- Na2Cu3Ge4O12 in P-1: HSE ε_∞ 3.24, refractive index (RI) 1.80, refractive index anisotropy (Δn) 0.143, reflectance R (hν < E_g) 0.082, electronic contribution to the polarizability 26.3 Å³ per formula unit